Computed values

rhombohedral ordered InP0.5As0.5 (space group R3m) by DFT (r2SCAN) -> density 5.140 g/cm³, mean nearest-neighbour (NN) spacing 2.586 angstrom, unit-cell edge length a 4.247 angstrom, lattice parameter c 41.63 angstrom, As-site bond length averaged over the 4 nearest neighbours 2.625 angstrom